Hg2SSe (P3m1) | LDA | bulk modulus: 64 GPa
Pt (Fm-3m) | optB88-vdW | bulk modulus: 247 GPa [lab value: bulk modulus 276 GPa (fcc, 298 K, annealed)]
ordered Zr0.5Ti0.5As (P-6m2), P-6m2 order with 9% unlike pairs | PET-OMat-S (machine-learned potential) | bulk modulus: 117 GPa
Br1 Mg2 Sb1 (R3m) | PBE+D3(BJ) | bulk modulus: 24 GPa
HfZr3N4 (Pm-3m), on the lattice of HfTi3N4 | MACE-MPA-0 (machine-learned potential) | bulk modulus: 499 GPa
silver copper thallium sulfide (AgCuTl2S4) (I-4) | MACE-MPA-0 (machine-learned potential) | bulk modulus: 47 GPa
L12 Pt3Al, on the lattice of Pt3In | PBEsol | bulk modulus: 153 GPa
rock-salt TiN | PBE | bulk modulus: 278 GPa [lab value: bulk modulus 318 GPa (rock-salt)]
Fe2PtNi intermetallic (R-3m) | EAM (force field) | bulk modulus: 159 GPa
Ge1 Mg1 N2 (P3m1) | PET-MAD-S 1.6 (machine-learned potential) | bulk modulus: 137 GPa
Cd1 Se1 Te2 Zn2 (P3m1) | PET-MAD-S 1.6 (machine-learned potential) | bulk modulus: 45 GPa
Cd6STe5 (Cm) | PET-OMat-S (machine-learned potential) | bulk modulus: 37 GPa
Ag3Zn3Sn2 intermetallic (Pmm2) | PET-OMAD-S (machine-learned potential) | bulk modulus: 74 GPa
fcc Co | SevenNet-0 (machine-learned potential) | bulk modulus: 123 GPa [lab value: bulk modulus 187 GPa (fcc)]
cubic HfO2 (Fm-3m) | MACE-MPA-0 (machine-learned potential) | bulk modulus: 248 GPa [lab value: HfO2 (PbCl2 type, Pnma): bulk modulus 340 GPa]
MgCdSn2As4 (I-4) | PET-OMat-S+D3(BJ) (machine-learned potential) | bulk modulus: 51 GPa
VPtSi (P-62m) | PET-OMat-S (machine-learned potential) (remark: not the ground state) | bulk modulus: 175 GPa
magnesium silver phosphide (MgAgP) (Pnma) | PBE | bulk modulus: 78 GPa
3C-SiC (F-43m) | PBEsol+D3(BJ) | bulk modulus: 225 GPa [lab value: bulk modulus 227 GPa (3C, Raman)]
C1 N2 Zr3 (I4/mmm) | MACE-MPA-0 (machine-learned potential) | bulk modulus: 253 GPa
NaAg4Br5 (C2/m) | GFN1-xTB (tight binding) | bulk modulus: 44 GPa
Al2Ti intermetallic (Fm-3m) | PET-OMat-S (machine-learned potential) | bulk modulus: 75 GPa
Mg3HgF8 (C2/m) | WC | bulk modulus: 73 GPa
Janus SnSSe (P3m1) | PBE+D3(BJ) | bulk modulus: 36 GPa